Q: What does LAK give for interstitial O in a stack of monoclinic HfO2(010) between TiN(001) electrodes with 3.7 extra O per nm² (distance to the outermost electrode plane 2.0 Å, interface 2, sheet density 9.4×10¹³ cm⁻²) (remark: one site in one model)?
A: The Bader charge transfer from defect to electrode, in electrons gained by the electrode is -1.02 and the Bader effective charge of the O atom (negative = electrons gained) is -1.34 e.